1. monoclinic niobium phosphide (NbP2) in C2/m, no. 12, (1 0 -1) slab: r²SCAN surface energy 1.2 J/m²
2. cubic manganese rhodium telluride (MnRhTe) in F-43m, no. 216: r²SCAN density 8.20 g/cm³, energy above competing phases 30 meV/atom, cohesive energy 4.09 eV/atom, states at Fermi level 0.43 per eV per atom